PET-OMat-S (machine-learned potential) run on trigonal WTa2V3C3 (P3m1) finished: atomic volume = 12.2 Å3/atom